| formula | system | method | remark | base-10 logarithm of the uptake rate on Cu(111) relative to HfO2 at 150 °C | base-10 logarithm of the uptake rate on Cu(111) relative to HfO2 at 250 °C | base-10 logarithm of the uptake rate on Cu(111) relative to HfO2 at 350 °C |
|---|---|---|---|---|---|---|
| bare Cu(111) surface relative to amorphous HfO2 with 6.7 OH nm⁻² | initial uptake of tetrakis(ethylmethylamido)hafnium with no inhibitor, precursor at 10 Pa | transition-state theory on optB88-vdW//r2SCAN+rVV10 (no better than guessing on published processes) | r2SCAN+rVV10 missed its lab check on sticking probabilities; first steps on ideal surfaces, not a film's selectivity; one patch of a glass that a learned potential made; this approach missed its lab check on selectivity; uptake on Cu(111) may be too high; uptake on HfO2 may be too high | 0.0 | 0.0 | -0.3 |